## Cl3CsYb (Pm-3m, cubic)
r2SCAN+rVV10 results
density: 4.44 g/cm^3
energy above the convex hull of competing phases: -22 meV/atom
E_coh: 4.01 eV atom⁻¹

## CaEuAuN (Cmcm)
DFT (r2SCAN) results
magnetization M: 0.0 Bohr magnetons per atom

## AlLiRh2 (Fm-3m, cubic)
DFT (PBEsol) results
density: 7.95 g/cm^3
electronic density of states at the Fermi level N(EF): 0.66 per eV per atom

## Ti3Sn (Pm-3n)
DFT (PBE) results
magnetization M: 0.1 Bohr magnetons per atom